Computed values

A Zn atom (bonded to 4 O at 1.86 to 2.06 Å) in low-density a-InGaZnO4 model with ρ = 5.53 g·cm⁻³ (defect-free, quenched sample 3) was studied in r2SCAN (remark: such values missed their lab check; a learned potential made the glass), where its zinc-67 quadrupolar coupling C_Q equals -28.0 MHz and its EFG tensor asymmetry equals 0.48.
An O atom (bonded to 4 Zn at 1.94 to 2.00 Å) (the lower in coupling of 2 such) in Ga-Zn-O in the amorphous phase (Ga:Zn at. ratio 1:2) (defect-free, quenched sample 2) was studied in r2SCAN (remark: such values missed their lab check; a learned potential made the glass), where its ¹⁷O QCC (C_Q) equals -2.23 MHz and its EFG tensor asymmetry equals 0.20.
Within RPBE//r²SCAN+rVV10, the reaction N-H* + AlCl3 → N-AlCl2* + HCl (first ligand exchange) on β-Si3N4(0001) substrate with reactive-site densities of 6.0 NH2/nm² and 6.0 NH/nm² (1.50 nm² cell) (remark: r2SCAN+rVV10 missed its lab check on barriers; the saddle may be that of another motion) is found to have an Ea (relative to the adsorbed state) of 1.50 eV, a saddle-point energy relative to the separated reactants of 0.15 eV, a reverse activation barrier with an intermediate as starting state of 0.27 eV and an energetic span δE, max(Ej − Ei) with state j after state i, desorption included of 1.52 eV.
the gas-phase dissociative electron attachment e⁻ + Hf(NMe2)(OEt) → Hf(NMe2) + OEt⁻ was studied in r²SCAN-D4//ωB97X-D3(BJ) (remark: not checked against measurements), where its minimum energy thermochemically required for the reaction at 0 K equals 3.36 eV.
Within rev-vdW-DF2, monolayer puckered SnSe (free-standing) containing Zn_Sn (remark: a lower bound, as the guest's own compounds aren't counted; not checked against measurements) is found to have a Sn-rich formation energy for charge state q = 0, with zinc supplied from its hcp metal of 0.06 eV and a Se-rich formation energy for charge state q = 0, with zinc supplied from its hcp metal of -0.62 eV.
The band of the wag of CH2 bonded to two C (one mode per cell) at the reacting site after the step Si-H* + Si(nPr)(OMe)3 → Si-Si(nPr)(OMe)2* + MeOH on hydrogen-terminated silicon (100)-(2×1) with one hydrogen atom at each end of every dimer (1.2 nm² cell) was studied in PBEsol (remark: the product may have lower forms), where its harmonic normal-mode frequency equals 1299 cm^-1.
Within LAK on r²SCAN geometries, an O atom (bonded to 1 In, 1 Ga and 1 Zn; 2.93 Å from the defect) at interstitial H (charge -1; as H on metal; nearest metals Ga at 1.8 Å, In at 2.0 Å, Zn at 2.5 Å, In at 3.1 Å and Ga at 3.2 Å) in amorphous In-Ga-Zn oxide (In:Ga:Zn = 2:1:1) (remark: such values missed their lab check; a learned potential made the glass; usually not the lowest form at this charge; the sign means little, as η is near 1) is found to have a ¹⁷O QCC (C_Q) of 4.00 MHz.
Within HSE06-D3(BJ)//r²SCAN+rVV10, the reaction [C4H9O3P]H* + HfCl4 → [C4H9O3P]HfCl3* + HCl at a full inhibitor layer of butylphosphonic acid (bound by BuPO3H2 + OH* → PC4H10O3* + H2O; 3.4 per nm²), less one molecule per cell, on amorphous SiO2 with 4.1 OH/nm² (1.45 nm² cell) (remark: not checked against measurements; from a constrained structure, not a true saddle; one patch of a glass that a learned potential made; the constraint may raise the top; the products lie above the transition state; the slab has a lower form) is found to have an ETS − E(separated reactants) of -1.85 eV.
Within harmonic transition-state theory on rev-vdW-DF2, the surface reaction Al(C2H5)(CH3)_ads → Al(C2H5)_ads + CH3_ads on Al3Ta(110), Al termination (remark: this method missed its lab check on barriers; the saddle has no imaginary mode on a rigid slab) is found to have a log10 of the forward rate coefficient in s⁻¹ at 200 °C of 8.1, a log10 of the forward rate coefficient in s⁻¹ at 300 °C of 8.7, a log10 of the forward rate coefficient in s⁻¹ at 400 °C of 9.2 and a 300 °C reverse rate constant per site at unit coverages, log10(k/s⁻¹) of 10.6.
Within r²SCAN+rVV10, single Cu atom on free-standing ML 1T-PtSe2 with a top-bottom Se vacancy pair at the shortest possible separation (where it lands, in a periodic sheet of 46 atoms) is found to have an E_HOMO vs. vacuum level on the side with the atom of -5.11 eV and a LUMO level, with the atom-side vacuum level as zero of -4.68 eV.
Al substituting for one Ni atom at a depth of 0.3 Å in Ni/Si-terminated NiSi(111) (axes b < a < c) was studied in BEEF-vdW on rescaled rev-vdW-DF2 geometries (remark: the same calculation in rev-vdW-DF2 missed its lab check on pure metals), where its formation energy of substitutional Al on the Ni site, referenced to solid Al and ferromagnetic solid Ni equals 0.76 eV and its E_segr from a like site at 4.0 Å depth to this site (negative if exothermic) equals -1.02 eV.
the gas-phase reaction Si(CH3)2(N(CH3)2)2 + Si(OCH3)(OSiH3)3 → Si(CH3)2(OCH3)(N(CH3)2) + Si(OSiH3)3(N(CH3)2) (second reactant: a molecular model of a methoxy group; surface modeled: silica) was studied in PW6B95-D3(BJ)//ωB97X-D3(BJ) (remark: not checked against measurements), where its ΔH_rxn at 298 K equals -5.9 kJ mol⁻¹.
Within LDA, polar orthorhombic (Pca21) Hf0.5Zr0.5O2 with Zn on 3.12% of the cation sites and compensating vacancies on 1.56% of the O sites (stress-free, one quasi-random Zr16Hf15ZnO63 cell) (remark: not checked against measurements) is found to have a Hill average of the bulk modulus, KH of 221 GPa and a GH of 106 GPa.
the reaction Al(EtCp)* → Al* + (EtCp)* on Al/Ni-terminated NiAl(110) was studied in optB88-vdW//rev-vdW-DF2 (remark: this method puts whole depositions too far uphill), where its ΔE_rxn (species adsorbed separately) equals 1.43 eV.
A surface Hf atom (bonded to 6 O, and to O of the adsorbate; 2.3 Å below the adsorbate-free surface's top heavy atom; one of 2 alike) beside intact adsorbed acetone on amorphous HfO2 with 6.7 OH per nm² (coverage 0.84 per nm²) was studied in r²SCAN+rVV10 (remark: one small patch, and a learned potential made the glass; a bond of the surface opens), where its min. Hf-O bond distance equals 2.02 Å, its distance from Hf to its farthest bonded O neighbor equals 2.33 Å and its interatomic distance of the Hf-O bond (substrate to adsorbate) equals 2.27 Å.
Within r²SCAN+rVV10, Rh on Zr(0001) in pseudomorphic registry (remark: this method missed its lab check on wetting; the slab's magnetism may be an artefact) is found to have a ΔE per atom for adding monolayer 1 from unstrained bulk metal (< 0 for wetting) of -0.68 eV, a per-atom energy of added monolayer 2 with the unstrained bulk metal as zero of 1.45 eV, a per-atom energy of added monolayer 3 with the unstrained bulk metal as zero of 0.49 eV, a change in surface energy on adding the first monolayer, relative to the bulk metal of -1.20 J m⁻², a binding energy per atom of the first monolayer relative to free atoms (positive = bound) of 6.47 eV and a burial energy per atom of the first monolayer, below the substrate's top layer of -0.24 eV.